Computed values

Formula & Symmetry & System & Method & Remark & Result \\
\hline
sinoite (disilicon dinitride oxide) & - & point defect Cr$_{Si}$, net spin 2 μB at charge 0 and 3 μB at charge -1 & HISS & from an extrapolated curve; such barriers missed their lab check, and real ones can be far lower & classical electron trapping barrier from configuration-coordinate potential energy curves, defect charge 0 before capture 1.59 eV \\
unpassivated Ge(100) reconstructed into asymmetric dimers with p(2×2) periodicity & - & band of the symmetric C-H stretch of CH3 bonded to N (one mode per cell) at the reacting site after the step SiMe3(NMe2) → SiMe3* + NMe2*, 1.3 nm² cell & r2SCAN+rVV10 & the product may have lower forms & mean length of the bonds involved in the stretch 1.102 Å; axial component of the bond's Cartesian interatomic force constant 27.0 eV/Å² \\
bare (110) face of GaAs & - & surface As atom (bonded to 3 Ga, and to C of the adsorbate; 0.5 Å below the adsorbate-free surface's top heavy atom) beside intact adsorbed hexafluorobutadiene, coverage 0.74 per nm² & r2SCAN+rVV10 & - & shortest As–Ga bond 2.44 Å; distance from As to its farthest bonded Ga neighbor 2.49 Å; surface–adsorbate As–C bond length 2.00 Å \\
β-Si$_3$N$_4$(0001) at 6.0 Si-H/nm² plus 6.0 NH/nm² & - & etch step (*N)2(*NH)SiH + HF(g) + NH3(g) → (*N)(*NH)SiHF + *NH + NH3(g) (HF breaking the Si-N back bond (to *N), with NH3 as the proton's relay), 1.50 nm² cell & HSE06-D3(BJ)//r2SCAN+rVV10 & - & computed thin-slab energy gap before the reaction step, taking surface states into account 4.92 eV; position of the slab's highest filled level prior to reaction, with the vacuum level set to zero -5.74 eV; E$_{LUMO}$ − E$_{vac}$ of the slab before reaction -0.82 eV; computed electronic gap of the thin product slab (surface states included, no gas-phase products present) 4.95 eV; slab HOMO energy vs. vacuum after reaction, with any gas-phase product removed -5.80 eV; lowest unoccupied energy level of the slab relative to vacuum after the reaction step and removal of any gaseous product -0.86 eV \\
CO(ad) on Mo(321) precovered with the same species at an areal density of 9.0 nm⁻² & - & 1.11 nm² cell & rev-vdW-DF2 & the surface itself rearranges; the layer rearranges into a lower form than its reference; the search may have missed a lower arrangement of the layer & nearest-neighbour C_ads–Mo_surf distance 2.14 Å; nearest-neighbour O_ads–Mo_surf distance 2.06 Å; r(C–O) within the adsorbate 1.47 Å \\
Si-C scission of SiF$_3$-CH$_2$F by OH⁻ in water, modelling a low-k film before or after plasma exposure & - & 3 further explicit waters, etchant at 1 mol/L, associative path & DLPNO-CCSD(T)/CBS//B3LYP-D4 plus ωB97M-V/SMD solvation & this method missed its lab check; no saddle was found, so a constrained structure stands in for it & Gibbs free energy of the first transition state (Si-O bond formation and H transfer) relative to the separated reactants at 25 °C 34.6 kJ/mol \\
bare θ-TaN(0001), ending in Ta & - & ordered monolayer of the carboxylic acid C19H38O2 (R-COOH → RCOO* + ½ H2, R = octadecyl), 5.38 molecules per nm², 2 per cell & optB88-vdW on rev-vdW-DF2 geometries & this kind of calculation missed its lab check; such changes were mostly too negative; noisy by about 0.05 eV; a carboxylate has bent over, and binds through its carbon too & work function shift relative to the uncoated surface -1.64 eV \\
initially bare Cu(111), then modified (added N: 13.7 per nm²) & - & recoil ejection of N from the surface, kick along the outward normal to the N atom, which has 4 N-Cu bonds to the surface and is outermost, 0.66 nm² cell at 0 K, one trajectory after a recoil of 6.271 eV & r2SCAN molecular dynamics & may be off, as the trajectory didn't conserve energy well & backward pull on the N atom 5.93 fs into the trajectory 3.19 eV/Å; backward pull on the N atom 12.76 fs into the trajectory 3.75 eV/Å; backward pull on the N atom 20.07 fs into the trajectory 3.10 eV/Å; backward pull on the N atom 32.52 fs into the trajectory 1.10 eV/Å; backward pull on the N atom 48.82 fs into the trajectory 0.45 eV/Å; backward pull on the N atom 71.28 fs into the trajectory 0.12 eV/Å \\
Al on Hf's site near the interface of amorphous HfO2 on amorphous InGaZn4O7 & - & 1.0 Å into the amorphous HfO2 from interface 1, at a site bonded to 5 O & DFT (r2SCAN) & one site in one model; involves a charge at which the stack's own anions bond to each other; not converged with the cell's size; the same calculation in HSE06 missed its lab check & effective U for charge state 0 -0.38 eV \\
the reaction CH2C(CH2)N* → CH2CN* + CH2* on Ni/Si-terminated NiSi(111) precovered with 2.6 Ni per nm² & - & 1.16 nm² cell & r2SCAN+rVV10//rev-vdW-DF2 & the same calculation in rev-vdW-DF2 missed its lab check on clean surfaces' barriers; the barrier may be too low, as DFT didn't follow the whole path & transition-state energy relative to the adsorbed reactant 1.66 eV; reverse E$_a$ relative to isolated adsorbed products 1.50 eV; transition-state destabilisation relative to the clean surface, both energies referenced to the gas (positive = less stable) 0.51 eV \\
formation of 2 OH_ads from H$_2$O$_2$_ads on the Ir(111) surface initially covered with 1.9 × 10¹⁴ Cp per cm² & - & 1.61 nm² cell & harmonic transition-state theory on RPBE//rev-vdW-DF2 & the layer has a lower arrangement that the search missed; the reactant is unbound in this method, so this means little & log10 of the forward rate coefficient in s⁻¹ at 200 °C 13.0; log10 of the forward rate coefficient in s⁻¹ at 300 °C 13.1; log10 of the forward rate coefficient in s⁻¹ at 400 °C 13.1 \\
underdense amorphous InGaZnO$_4$ of density 4.75 g/cm³ & - & O atom (bonded to 2 In and 1 Zn; 3.79 Å from the defect) at an O vacancy holding two H (charge 0; as two H on metals; the missing O was bonded to 2 In, 1 Ga and 1 Zn; nearest metals In at 2.0 Å, Ga at 2.3 Å, Zn at 2.6 Å, In at 2.6 Å and Zn at 3.5 Å) & HSE06 on r2SCAN geometries & such values missed their lab check; a learned potential made the glass; includes a lasting rearrangement of the glass & NQCC C_Q for ¹⁷O 5.20 MHz \\
titanium interstitial in amorphous HfO$_2$ & - & charge +1, Fermi level at mid-gap, mean over cells' lowest sites & HSE06 on r2SCAN geometries & not checked against measurements; a learned potential made the glass; an electronic state is unsure; the glass settled further in some cells; charge or spin leaves the guest in some cells; this method may prefer other sites & formation energy with μ_Ti set to the energy of an isolated Ti atom -5.30 eV \\
transition state of the gas-phase ligand exchange RhCl3 + Si(CH3)3(N(CH3)2) → Rh(N(CH3)2)Cl2 + SiCl(CH3)3 & - & singlet path & ωB97X-D3(BJ) & - & imaginary frequency magnitude 74 cm⁻¹; Rh–C distance for the extra bond between the two reactants 2.33 Å; MBO of the extra Rh–C bond between the two reactants 0.19; Rh–H distance for the extra bond between the two reactants 1.91 Å; MBO of the extra Rh–H bond between the two reactants 0.22; Σq_Hirshfeld (atoms of reactant 1) -0.27 e \\
step H$_2$O* + F* → HF* + OH* on Rh(111) with a preadsorbed F coverage of 11.9 nm⁻² & - & 1.01 nm² cell & harmonic transition-state theory on r2SCAN+rVV10//rev-vdW-DF2 & the same calculation in rev-vdW-DF2 missed its lab check on clean surfaces' barriers; an adsorbed state may be short-lived; the barrier may be too low, as DFT didn't follow the whole path; the slab's lower magnetic state isn't used & log10 of the site-normalized backward rate constant in s⁻¹ at unit coverages, 300 °C 3.9 \\
c-boron nitride & - & C$_{B}$-V$_{B}$, charge +1, spin 3/2, about Cs symmetry, nucleus: N with 1 C at 1.45 Å and 2 B at 1.56 Å, 2.82 Å from the atom with the most spin & r2SCAN on HSE06 geometries & - & C$_Q$(¹⁴N) 2.49 MHz; integrated spin magnetization in the atom's Voronoi volume 0.384 electrons \\
diamond cubic silicon & Fd$\bar{3}$m & In$_{Si}$-Zn$_{Si}$, net spin 1 μB at charge 0 and 0 μB at charge -1 & DD-r2SCAN & depends on the cell's size & (0/−1) CTL above the VBM 0.25 eV; (0/−1) CTL below the CBM 0.90 eV \\
outward N diffusion at ZrSi$_2$(021) (Si-terminated) & - & axes c < a < b, the most weakly bound atom of an adsorbed layer of 4.9 N atoms/nm² (3 per cell), with the others left on the surface, from its most stable site 2.58 to 5.16 Å deep to that up to 2.58 Å deep & rev-vdW-DF2 & not checked against measurements; a lower route may have been missed & overall ΔE‡ (no ZPE correction) 0.54 eV; zero-point energy (ZPE) contribution to the activation barrier -0.03 eV; pre-exponential factor at 300 °C 1e+13 s⁻¹ \\
dangling bond of N3≡Ga• type near the SiO$_2$ interface with both polar faces of Al$_{0.25}$Ga$_{0.75}$N & - & 0.6 Å into the Al0.25Ga0.75N from interface 1, the metal face, (0001), of Al0.25Ga0.75N against SiO2, total charge 0, reaction: Ga• + HCl → Ga-Cl + H & hybrid DFT (HSE06) & one path at one site in one model; not checked against measurements & E(separated products) − E(separated reactants) 0.12 eV \\
a Si dangling bond (backed by three C) with added S near the interface of SiO2 on the polar faces of 4H-SiC & - & 0.8 Å into the 4H-SiC from interface 1, the Si face, (0001), of 4H-SiC against SiO2 & hybrid DFT (HSE06) & one site in one model; the site was built around H, so may be tight; a lower structure may be missing; the passivant also bonds to other atoms; not checked against measurements & sulfur binding energy (positive when bound, relative to the free atom) for a charge-conserving reaction at q = -1 4.25 eV; S binding energy E$_b$ (free-atom reference, positive if bound, E$_F$ at 4H-SiC midgap) 2.61 eV; S binding energy E$_b$ (free-atom reference, positive if bound, E$_F$ at the 4H-SiC CBM) 4.25 eV \\
wurtzite CdS (P63mc) with I on 2.78% of the S sites (5.5×10²⁰ cm⁻³) & - & periodic array of neutral dopants, at the undoped r2SCAN+rVV10 lattice, no spin-orbit coupling & HSE06 on r2SCAN geometries & not checked against measurements & electron–dopant coupling strength (RMS matrix element × cell volume, Δk = 0.47 Å⁻¹, 0.85 eV from the CB edge) 39 eV Å³ \\
non-crystalline In-Zn oxide of metal composition In:Zn = 1:2 & - & O atom (neighbours Zn at 1.99 Å (which has 4 O), In at 2.09 Å (6 O), In at 2.11 Å (5 O), In at 2.43 Å (6 O)), defect-free, quenched sample 7 & DFT (r2SCAN) & not checked against measurements; a learned potential made the glass & O 1s binding energy shift without final-state effects, relative to the O average in the defect-free film -0.23 eV \\
HF-induced Si–Si bond scission in the silicon model cluster Si(OH)$_3$–SiH$_2$F in the aqueous phase & - & 3 further explicit waters, etchant at 1 mol/L, associative path & r2SCAN-D4/SMD//B3LYP-D4 & this method missed its lab check & G$_{rel}$ of the reactant complex (RC) at 25 °C, with the infinitely separated reactants set to zero 14.6 kJ/mol; ΔG(separated reactants → TS1) for Si-F formation with 2 H transfers at 25 °C 33.4 kJ/mol; Gibbs free energy of the first intermediate (adduct) relative to the separated reactants at 25 °C 20.8 kJ/mol; G$_{rel}$ of the second TS (Si–Si bond rupture, 25 °C, zero at the isolated reactants) 74.5 kJ/mol; Gibbs free energy of the second intermediate (bond cleaved, new group on the central atom) relative to the separated reactants at 25 °C 46.7 kJ/mol; ΔG‡ of TS3 (step with 3 H transfers) with respect to the separated reactants at 25 °C 39.1 kJ/mol \\
monoclinic zirconium dioxide & P2$_1$/c & point defect C$_{i}$, net spin 1 μB at charge -1 and 0 μB at charge -2, in a metastable form at charge -2 & DD-r2SCAN & one charge is never the lowest (negative U); the host also self-traps holes; such values missed their lab check & luminescence band width at 0 K for capture of a hole by the defect with charge -2 0.57 eV \\
reaction 3 Al(N(CH3)2)3(g) + 2 NiCp(NO)(g) + 9/2 H2(g) → Ni2Al3(s) + 2 CpH(g) + 3 HN(CH3)2(g) + 6 CH3NCH2(g) + 2 NH3(g) + 2 H2O(g) & - & - & CCSD(T) with measured sublimation enthalpies and rev-vdW-DF2's formation energy of the solid & - & heat of reaction at 298 K (ΔH) -0.13 eV \\
V_Ga near the SiO$_2$/GaN interface on the polar faces of GaN & - & 0.6 Å into the GaN from interface 1, the Ga face, (0001), of GaN against SiO2, at a site bonded to 3 N + 1 O & hybrid DFT (HSE06) & one site in one model & total spin magnetization in charge state +1 0.00 μB; minimum nitrogen–nitrogen separation across the vacancy in the +1 charge state 1.09 Å \\
Y$_2$O$_3$ glass & - & reaction Y-O + H2 → Y-H + H-O of one molecule with one Y-O bond, mean over 2 typical bonds & rev-vdW-DF2 on r2SCAN+rVV10 geometries & the same calculation in r2SCAN+rVV10 missed its lab check on reaction energies; a learned potential made the glass; the search is unsure in glasses with a metal; many such bonds gave no path; at some sites the attacked bond doesn't fully break & ΔE$_{rxn}$ (vs. free molecule + empty glass, negative = favourable) 1.02 eV \\
ordered Ga$_{0.5}$Al$_{0.5}$Sb & P$\bar{4}$m2 & point defect Zr$_{Al}$, an ordered alloy & r2SCAN+rVV10 with HSE06 band edges & spin-orbit coupling matters here, and is left out; less sure for a partly filled d or f shell; this method missed its lab check & (+1/0) CTL above the VBM 0.67 eV; (+1/0) CTL below the CBM 0.43 eV \\
MoN & Pnma & Bi migration by the vacancy mechanism, on Mo's site, paired with a vacancy of Mo, axes b < c < a & PBEsol on r2SCAN geometries & not checked against measurements; the perfect host can distort, which makes this less sure; a structure wasn't relaxed in its final electronic state & binding energy of the solute–vacancy pair (positive values mean binding) 1.19 eV \\
non-crystalline In-Zn oxide of metal composition In:Zn = 1:5 & - & Zn atom (bonded to 4 O; 3.71 Å from the defect) at an O vacancy with one H 2.3 Å away (charge -1; as H on metal; the missing O was bonded to 1 In and 4 Zn; the metals nearest to the vacant site are Zn at 1.5 Å, Zn at 1.7 Å, Zn at 2.0 Å, Zn at 2.4 Å and In at 2.4 Å) & DFT (r2SCAN) & such values missed their lab check; a learned potential made the glass; it may ionize in a larger cell; metals trap two of the electrons, and in HSE06 such forms are almost never as stable as charge +1 & electric quadrupole interaction constant C_Q(⁶⁷Zn) -27.3 MHz; η$_Q$ 0.70 \\
substitutional Ag (on Ti) at the (113) twin interface in Strukturbericht C54 TiSi$_2$ & - & 2.79 solute atoms per nm², with a the shortest axis and c the longest & PBEsol + Landauer transport & the same calculation in r2SCAN missed its lab check on pure metals' clean boundaries; may not be converged & added area-specific resistance vs. the undoped boundary 0.32 fΩ m²; specific resistance 1.98 fΩ m²; mean reflection coefficient for electrons 54.2 %; area-normalized Landauer conductance 0.2744 ×10¹⁵ S/m² \\
the aqueous cleavage of the Ge-H bond of Ge(GeH3)3-H (a cluster model of germanium) by NH2O⁻ & - & 3 further explicit waters, etchant at 1 mol/L, direct path with no adduct & PBE0-D3(BJ)/SMD//B3LYP-D4 & this method missed its lab check; ωB97M-V's barriers for Ge and SiGe are far above those from measured etch rates & Gibbs free energy barrier at 25 °C (largest rise from the reactants or any preceding minimum) 121.6 kJ/mol; log10 of the Eyring rate constant per bond (s⁻¹) at 25 °C and 1 M etchant -8.5 \\